rVV10 predicts that RaSrSTe in R3m has a calculated E$_{g}$ (direct) of 2.028 eV.
MACE-MPA-0 (machine-learned potential) gives Sn$_{2}$Pb$_{3}$Se$_{2}$Te$_{3}$ in R3m a lowest zone-center optical phonon frequency (negative if imaginary) of 26.82 cm⁻¹.
DD-RSH-CAM predicts that Ba2ZrTiN4 in P4mm has a calculated band gap of 2.39 eV.
DFT (r2SCAN) gives Cd$_{4}$SSe$_{3}$ in Pmn2$_{1}$ (under an applied pressure of 1.5 GPa) an atomic volume of 27.2 Å3/atom.
PET-OMAD-S (machine-learned potential) predicts that Ca$_{2}$Zn$_{2}$SeS$_{3}$ in C2 has a lowest zone-center optical phonon frequency (negative if imaginary) of 73.40 cm⁻¹.
hybrid DFT (HSE06) predicts that EuIrGe2 in R-3m (remark: doubtful: differences from other cells or methods may come from unequal k-meshes, smearings or other settings; without LO-TO splitting) has a highest optical phonon frequency at Γ of 207 cm⁻¹.
MACE-MPA-0 (machine-learned potential) gives pyrochlore Lu2V2O7 in Fd-3m an atomic volume of 11.3 Å3/atom.
SevenNet-l3i5 (machine-learned potential) gives Rb$_{3}$SO$_{4}$F in P$\bar{4}$3m a bulk modulus K of 26 GPa.
WC predicts that Mg$_{2}$ScPd$_{3}$ in P4/mmm has a near-Fermi-level density of states (DOS, window half-width ≈ 0.2 eV) of 0.462 states/eV per atom.
SevenNet-0+D3(BJ) (machine-learned potential) predicts that antifluorite magnesium silicide ((111)-plane biaxial strain: -1%) has an elastic strain energy of 1.392 meV per atom and a mean in-plane stress σ$_{∥}$ (positive = tensile) of -1.097 GPa.
TM gives ScHgZnAl in F-43m an enthalpy of formation of -0.22 eV atom⁻¹.
TASK predicts that AgSiF₆ in P1̄, No. 2 has a calculated band gap of 0.00 eV.